Calculated properties

crystal  space group  system  method  remark  result
Ge2NiPtTi2  P-4m2  -  LDA  -  average volume per atom 15.5 Å^3/atom
AlBTa2  P6_3/mmc  -  HSE06  -  average volume per atom 15.0 Å^3/atom
AlWN3  Ama2  -  HSE06  -  calculated lowest direct band-gap energy E_dir 2.961 eV
AgCo3Mo2  P-6m2  at the lattice parameters of Mo2Co3Ni  AM05  doubtful: the cells may be in different spin or electronic states, so their differences needn't come from the stated change  spin polarization around the Fermi energy -4.60 %; largest single-site spin moment (m_max) 0.585 Bohr magnetons